HSE gives a Mn substitutional on Ga adjacent to a Li substitutional on Ga in GaN (charge 0, spin 1, about Cs symmetry, nucleus: Ga with 4 N at 1.92 to 2.03 Å, 3.19 Å from the atom with the most spin, mean of 2 alike) a nuclear quadrupole coupling constant (NQCC) of gallium-69 of 23.7 MHz, a quadrupolar asymmetry parameter η_Q of 0.27, a Voronoi atomic spin population ρ of 0.008 electrons, an integrated s spin density inside the atomic PAW sphere of 0.003 electrons and a site-projected net spin of p character (PAW sphere) of 0.006 electrons.